Formula & System & Theory & Remark & Result \\
\hline
La/Al co-doped BaTiO$_3$ perovskite (3 La replacing Ba and 3 Al replacing Ti per 8 f.u.) & one quasirandom supercell, unstressed, monoclinic Cm, pseudocubic a ≤ b ≤ c, single domain at T = 0 K under constant strain & GGA-PBEsol & the same calculation in r2SCAN+rVV10 missed its lab check; the cell is polar, so this may be a frozen ferroelectric's response & relative permittivity ε$_r$ in the c direction from the D–E chord between ±1 MV/cm 139; electric polarisation induced by a 1 MV/cm field in the less polarisable sense of the c axis 11.21 μC/cm²; capacitive energy density on charging to 1 MV/cm along +c or −c, whichever is dielectrically stiffer 4.23 J/cm³; field-induced polarization at 1 MV/cm along c (softer field polarity) 13.28 μC/cm²; stored energy density W at E = 1 MV/cm (E ∥ c, softer sense) 4.75 J/cm³ \\
rock-salt MgO with 8 Be for Mg in 16 formula units & one quasi-random cell, stress-free, space group P1, pseudocubic axes a ≤ b ≤ c, single domain at 0 K and fixed strain & DFT-LDA & not checked against measurements; the rock-salt cell is probably only metastable; the rock-salt cell is far from its ideal form; r2SCAN+rVV10 misses the rise in permittivity seen in real (Be,Mg)O films & relative permittivity ε$_r$ in the a direction from the D–E chord between ±1 MV/cm 9.47; field-induced polarization along a at 1 MV/cm (stiffer sense) 0.75 μC/cm²; energy storage density at 1 MV/cm along the a axis, in the stiffer sense 0.37 J/cm³; polarization change ΔP along a under 1 MV/cm applied in the dielectrically softer sense 0.75 μC/cm²; stored energy density ∫E dP from 0 to 1 MV/cm along a, in the softer sense 0.38 J/cm³ \\
(B, F) co-doped anatase TiO$_2$ (1 B_Ti + 1 F_O in 16 f.u.) & lowest-energy configuration found, relaxed to zero stress, space group P1, parent anatase axes with a ≤ b, single domain at 0 K and constant strain & GGA-PBEsol & the same calculation in r2SCAN+rVV10 missed its lab check; the cell is polar, so this may be a frozen ferroelectric's response & relative permittivity ε$_r$ in the a direction from the D–E chord between ±1 MV/cm 58.7; field-induced polarization along a at 1 MV/cm (stiffer sense) 5.01 μC/cm²; energy storage density at 1 MV/cm along the a axis, in the stiffer sense 2.47 J/cm³; polarization change ΔP along a under 1 MV/cm applied in the dielectrically softer sense 5.22 μC/cm²; stored energy density ∫E dP from 0 to 1 MV/cm along a, in the softer sense 2.60 J/cm³ \\